With rev-vdW-DF2, we obtain for the band of the antisymmetric C-H stretch of CH3 bonded to N (the lower in wavenumber of 2 such; 3 modes per cell) at the reacting site after the step Zn-O-H* + Hf(NMe2)4 → Zn-O-Hf(NMe2)3* + HNMe2 (earlier: ZnMe2 binds at O-H and loses Me as CH4, then H2O replaces the grafted group's Me with OH, releasing CH4) on alpha-cristobalite SiO2 (101) surface carrying 4.9 × 10¹⁴ single silanols/cm² (simulation cell of 1.6 nm²) (remark: the product may have lower forms) a mean length of the stretching bonds of 1.110 Å.